{"formula": "CaSeO4 (calcium selenate)", "sg": "Cmce", "xc": "r2SCAN (on a learned potential's structures, which DFT didn't relax again where its forces were small, with any size correction from that potential's own relaxations)", "migration barrier for vacancy-mediated Ca diffusion [eV]": 1.16}
{"formula": "WS3Cl", "sg": "P-1", "xc": "HSE", "theoretical band gap [eV]": 1.48}